Calculated properties

According to r2SCAN, an In atom (with a share of the trapped electrons; neighbours O at 2.18 and 2.19 Å; nearest metal Zn at 3.06 Å; 3.56 Å from the defect) at interstitial H (charge -1; as a hydroxyl; nearest metals Zn at 2.4 Å, In at 2.5 Å, Zn at 2.6 Å, Zn at 3.0 Å and In at 3.0 Å) in amorphous indium gallium zinc oxide with an atomic ratio of In:Ga:Zn = 2:1:2 (remark: a learned potential made the glass; it may ionize in a larger cell; metals trap two of the electrons, and in HSE06 such forms are almost never as stable as charge +1; includes a lasting rearrangement of the glass) has a gain of s electrons in the atom's sphere (relative to the same atom without the defect) of 0.31.
At the r2SCAN+rVV10 level, the removal of one surface atom as CS2(g) on initially clean, unterminated 4H-SiC(11-20) after adsorbing 7.5 nm⁻² of S (1.07 nm² surface cell) (remark: not checked against measurements; an upper bound) shows a removal energy (at the easiest site found, with any ligands taken from the surface) of 4.47 eV.
According to r2SCAN+rVV10, the band of the Hf-N stretch of N bonded to two C and Hf (the highest in wavenumber of 3 such; one mode per cell) at the reacting site after the step O-H* + Hf(NEtMe)4 → O-Hf(NEtMe)3* + HNEtMe on amorphous SiO2 with 4.1 OH/nm² (cell area 1.5 nm²) (remark: such values missed their lab check in r2SCAN+rVV10; one small patch, and a learned potential made the glass; the product may have lower forms) has a harmonic wavenumber of 577 cm-1 and a harmonic wavenumber with D in place of H of 503 cm-1.
At the PBEsol level, (In, F) co-substituted perovskite BaZrO3 (1 In on Zr sites and 1 F on O sites per 8 formula units) (Pm-symmetry configuration, lowest in energy of those found, stress σ = 0) (remark: not checked against measurements; its symmetry isn't settled) shows a lowest zone-center optical phonon (40-atom cell, no LO-TO splitting) of 16 cm-1 and a highest zone-center optical phonon (40-atom cell, no LO-TO splitting) of 782 cm-1.
According to r2SCAN+rVV10, one Zr adatom on free-standing monolayer h-BN carrying a single Stone-Wales defect (adsorbed from above, 72-atom sheet supercell) (remark: the atom heals the defect) has a highest filled level relative to the vacuum (on the atom's side) of -3.49 eV and a lowest empty level relative to the vacuum (on the atom's side) of -2.54 eV.
According to r2SCAN+rVV10, the reaction Si-H* + In(acac)3 → Si-In(acac)2* + Hacac (ligand exchange on a hydrogen-ended surface) on H-saturated Si(100)-2×1 (two H per dimer, one on each Si) (1.18 nm² supercell) (remark: not checked against measurements) has an adsorption energy before reaction (negative if bound) of -0.78 eV, a reaction energy (from the separated reactants to the separated products) of -0.15 eV, a reaction energy (from the separated reactants to the adsorbed products, before desorption) of -0.62 eV and a desorption energy of the gaseous product of 0.48 eV.
According to G0W0@ωB97X-D3(BJ)//ωB97X-D3(BJ), gaseous GeH2I2 (name: diiodogermane) has a binding energy of occupied level 7 (counted from the highest, with levels of like energy grouped) of 18.1 eV.
According to r2SCAN, P_i diffusion in Ta2N in #162 (kick-out configuration with P in place of N at the energy minimum, taken at the highest saddle for 3D migration, with 6 Ta and 1 N around P and host N away from the lattice positions) (remark: rough, from a coarse k-mesh) has a relaxation volume of 19.1 Å³.
According to r2SCAN+rVV10, a free-standing θ-Al2O3(010) slab (C2/m) with 12 cation layers (bare slab, Miller indices for a 11.8 × 2.9 × 5.6 Å cell) (remark: not checked against measurements) has a surface stress along the cell's 5.61 Å edge (positive if tensile) of -0.40 N/m, a surface stress perpendicular to the cell's 5.61 Å edge (positive if tensile) of 3.41 N/m and a magnitude of the shear surface stress along the cell's 5.61 Å edge of 0.56 N/m.
At the ωB97X-D3(BJ) level, the gas-phase oxidative addition WCp2 + HBr → WHCp2Br shows a Hirshfeld charge on the W in the first reactant of 0.20 e, a Br-H distance (reacting bond in the second reactant) of 1.42 Å, a Br-H Mayer bond order (reacting bond in the second reactant) of 0.99 and a Hirshfeld charge on the Br in the second reactant of -0.10 e.
According to HISS, interstitial H near the interface of orthorhombic HfO2(100) on amorphous SiO2 (0.9 Å into the amorphous SiO2 from interface 1, bonded to 1 O at charge +1, bonded to 1 Si at charge -1) (remark: one site in one model; the same calculation in HSE06 missed its lab check) has a transition level above valence band of orthorhombic HfO2 (+1/-1) of 4.70 eV.
At the transition-state theory with Eckart tunneling on CCSD(T)//ωB97X-D3(BJ) level, the homogeneous gas reaction Si(CH3)4 + GeH2 → CH3GeH2Si(CH3)2CH3 (bond insertion) (remark: the same calculation in ωB97M-V missed its lab check on rates; may be far slower at low pressure; its basis overbinds saddles with such heavy atoms, so the barrier is probably too low) shows a log10 of the rate constant in cm³ molecule⁻¹ s⁻¹ (100 °C, high-pressure limit) of -23.3, a log10 of the rate constant in cm³ molecule⁻¹ s⁻¹ (200 °C, high-pressure limit) of -21.3, a log10 of the rate constant in cm³ molecule⁻¹ s⁻¹ (300 °C, high-pressure limit) of -20.0 and a log10 of the rate constant in cm³ molecule⁻¹ s⁻¹ (400 °C, high-pressure limit) of -19.0.
According to a mean-field microkinetic model on rev-vdW-DF2 (worse than guessing on published processes), thermal atomic layer deposition of molybdenum on Mo(110) from molybdenum acetylacetonate (Mo(acac)3) and HCOOH (doses: 10 Pa for 2 s then 100 Pa for 10 s, with 5 s purges, acac: acetylacetonate) (remark: this model missed its lab check; the precursor already loosens a ligand as it lands; the model has no sink for the precursor's carbon, so any that stays limits growth; no sign that the precursor is stable; saturation is unsure, as dense layers rebuild the surface; rests on which adsorbates are assumed to crowd each other; the precursor may go on decomposing, so the real window may end far lower; the film may be impure) has a highest temperature of the ALD window (scanned from 50 to 400 °C) of 400 °C.
At the LAK on r2SCAN geometries level, an In atom (bonded to 6 O at 2.15 to 2.29 Å) in amorphous indium gallium zinc oxide with an atomic ratio of In:Ga:Zn = 3:2:1 (quenched sample no. 7, free of defects) (remark: such values missed their lab check, which had only other elements; a learned potential made the glass) shows a quadrupole coupling C_Q of ¹¹⁵In of -68 MHz.
At the r2SCAN+rVV10 level, (Mg, Si)-codoped w-AlN with Mg on 16.7% and Si on 16.7% of cation sites (Al32Mg8Si8N48 SQS (one configuration), (0001) film strained biaxially by +2%, homogeneous +P to -P or reverse switching through the layered hexagonal structure) shows a volume per cation site (at the transition state) of 18.88 Å³, a c/a ratio (at the transition state) of 1.358 and a calculated band gap (at the transition state) of 3.51 eV.
According to PBEsol, random substitution of aluminum by sulfur in CuAl2 in #140 (2.9 defects per 100 lattice sites, i.e. 4% of the Al sublattice) (remark: many defects may have changed form on relaxing) has a density of states at the Fermi level of 0.32 states/(eV atom).
At the r2SCAN level, Zn2SnO4 (P4122) doped with Ti on 3.12% of the Zn sites (7.7×10²⁰ cm⁻³) (periodically repeated neutral dopants, site with 6 O neighbors, r2SCAN lattice constants of the pristine host, no SOC) (remark: not checked against measurements) shows a mean energy of the second-lowest minority-spin Ti d level in the conduction band (above the valence band edge) of 5.18 eV, a bottom of the second-lowest minority-spin Ti d level in the conduction band (above the valence band edge) of 5.02 eV, a top of the second-lowest minority-spin Ti d level in the conduction band (above the valence band edge) of 5.46 eV, a filling of the second-lowest minority-spin Ti d level in the conduction band of 0.0 % and a share on Ti of the second-lowest minority-spin Ti d level in the conduction band of 40 %.
According to DD-PBE0, O-site Cl in amorphous Ga-Zn mixed oxide ([Ga]:[Zn] = 1:2) (O site with Ga–O = 1.85 Å and Zn–O = 1.97, 2.02, 2.12 Å before defect formation) (remark: a learned potential made the glass; not checked against measurements; one site in one model) has a Fermi level, counted upwards from the conduction band minimum, at which the ion takes two electrons and parts into a neutral O vacancy and a distant ion (charge +1) of -0.54 eV.
At the r2SCAN+rVV10//rev-vdW-DF2 level, CH3CHO/Pt(111) (remark: the same calculation in rev-vdW-DF2 missed its lab check) shows an adsorption energy (negative if bound) of -0.92 eV and a formation energy (against CH4(g), H2O(g) and H2(g)) of 1.95 eV.
According to binary-encounter-Bethe (BEB) theory on G0W0 levels//ωB97X-D3(BJ), gaseous Ga(CF3)3 (name: tris(trifluoromethyl)gallium) (remark: not checked against measurements) has a total electron-impact ionization cross section at 15 eV of 0.292 Å², a total electron-impact ionization cross section at 20 eV of 2.05 Å², a total electron-impact ionization cross section at 30 eV of 7.12 Å², a total electron-impact ionization cross section at 50 eV of 13.2 Å², a total electron-impact ionization cross section at 70 eV of 15.9 Å² and a total electron-impact ionization cross section at 100 eV of 17.3 Å².
At the r2SCAN-D4/SMD//B3LYP-D4 level, Si-N bond breaking by OH⁻(aq) in SiBN modeled as a SiF3-NHBH2 cluster (3 additional explicit water molecules, 1 M etchant, associative mechanism) (remark: this method missed its lab check; ωB97M-V's Si-N barriers are far below those from measured etch rates) shows a Gibbs energy barrier at 25 °C (largest rise from the reactants or any minimum reached first) of 83.5 kJ/mol and a log10 of the Eyring rate per bond in s⁻¹ (25 °C, 1 mol/L of etchant) of -1.8.
According to HSE06, an O vacancy plus H close to the interface between orthorhombic-phase Hf0.5Zr0.5O2(100) and amorphous Al2O3 (within non-crystalline Al2O3, 0.0 Å from interface no. 1) (remark: one site in one model; not checked against measurements) has a binding energy (positive if bound) relative to interstitial H 6.5 Å into the orthorhombic Hf0.5Zr0.5O2 (Fermi level at the CBM of orthorhombic Hf0.5Zr0.5O2) of 0.55 eV.
According to rev-vdW-DF2, SiH3N(CH3)2* → SiH2N(CH3)2* + H* on Br-precovered, Si-terminated NbSi2(10-12) (6.5 Br/nm²) (surface cell area 1.53 nm²) (remark: this method missed its lab check on clean surfaces' barriers; the surface itself rearranges; the layer rearranges into a higher form than its reference, and a lower one may exist; getting through the layer probably has a higher barrier) has an activation barrier from the adsorbed reactant of 0.44 eV and an energy of the transition state relative to the gas-phase reactant of 0.03 eV.
According to r2SCAN, cubic In2O3 (space group Ia-3) in which Lu replaces 1.56% of the In atoms (4.8×10²⁰ cm⁻³) (neutral periodic dopants (6 O neighbours), undoped r2SCAN lattice, 2 site symmetry) (remark: not checked against measurements; another form is close in energy, and other methods may prefer it) has a mean nearest-neighbor distance of Lu of 2.202 Å, a shortest nearest-neighbor distance of Lu of 2.153 Å, a longest nearest-neighbor distance of Lu of 2.254 Å, a displacement of Lu from the lattice site of 0.00 Å, a mean nearest-neighbor distance of the replaced atom in the undoped host of 2.189 Å and a mean linear lattice strain if the cell were freed of 0.022 %.
At the PBE0-D3(BJ)/SMD//B3LYP-D4 level, Si-O bond breaking by HF2⁻(aq) in SiO2 modeled as a Si(OH)3-OSi(OH)F2 cluster (3 additional explicit water molecules, 1 M etchant, associative mechanism) (remark: this method missed its lab check) shows a log10 of the Eyring rate per bond in s⁻¹ (25 °C, 1 mol/L of etchant) of 4.9.
According to r2SCAN-D4//ωB97X-D3(BJ), the gas-phase dissociative electron attachment e⁻ + Sn(OEt)4 → Sn(OEt)3 + OEt⁻ (remark: not checked against measurements) has a thermochemical threshold energy at 0 K of 1.36 eV.
According to B3LYP-D4/C-PCM, the second intermediate in the aqueous cleavage of the Si-O bond of SiF3-OSi(OH)3 (a cluster model of SiO2) by water (no further explicit waters, etchant at 1 mol/L, associative path; at this point: adduct) has a Si-O distance (bond to the leaving group) of 1.991 Å.
At the RPBE on r2SCAN geometries level, vacancy-mediated Al diffusion in Mo3Si in #223 (Mo sublattice, paired with V_Mo, rich limits at the elemental references or the onset of spontaneous vacancy formation, other compounds not considered) (remark: the same calculation in r2SCAN missed its lab check; an upper bound; diffusion in real samples may be far faster) shows an activation energy of diffusion with equilibrium vacancies (Mo-rich) of 3.95 eV and an activation energy of diffusion with equilibrium vacancies (Si-rich) of 3.54 eV.
At the PBEsol ΔSCF on r2SCAN+rVV10 geometries level, an N atom (in C16H41HfN4; bonded to 2 C and Hf; N-C 1.46 to 1.47 Å, N-Hf 2.03 Å) of reacted Hf(NEt2)4 (turned into C16H41HfN4 (with H from the slab, on O)) on monoclinic ZrO2(-111) hydroxylated to 4.5 bridged OH groups/nm² (coverage = 0.56/nm2) (remark: not checked against measurements; other products may be lower) shows a core-level N 1s binding-energy shift (relative to N bonded to 2 C and Hf in gaseous Hf(NEt2)4) of -0.30 eV.
According to HISS + transition-state theory with a kT/h prefactor, near-interfacial oxygen vacancy in the GeO2/Ge(001) system (5.1 Å into the amorphous GeO2 from interface 2, total charge 0, reaction: Ge-Ge + H2O → Ge-OH + H-Ge) (remark: one path at one site in one model; may include a change elsewhere in the stack; not checked against measurements) has a log10 of the zero-point-corrected forward rate per second (at 125 °C) of 3.9, a log10 of the zero-point-corrected forward rate per second (at 400 °C) of 7.8, a log10 of the zero-point-corrected reverse rate per second (at 125 °C) of -9.6 and a log10 of the zero-point-corrected reverse rate per second (at 400 °C) of -0.2.
According to transition-state theory on r2SCAN+rVV10, the reaction TiCl4 → TiCl3* + Cl* (dissociative adsorption) on clean Pd(111) (1.05 nm² surface cell) (remark: this method missed its lab check on barriers; r2SCAN+rVV10's magnetism here may be an artefact) has a log10 of the rate constant of crossing the barrier in s⁻¹ (from the adsorbed state, 100 °C) of 11.3, a log10 of the rate constant of crossing the barrier in s⁻¹ (from the adsorbed state, 200 °C) of 11.6, a log10 of the rate constant of crossing the barrier in s⁻¹ (from the adsorbed state, 300 °C) of 11.9 and a log10 of the rate constant of crossing the barrier in s⁻¹ (from the adsorbed state, 400 °C) of 12.0.
At the PBE0-D3(BJ)//ωB97X-D3(BJ) level, gaseous Co(iPr-amd)2⁺ (triplet, cation of: bis(N,N'-diisopropylacetamidinato)cobalt) shows an electronic energy of the quintet relative to the triplet of 0.15 eV.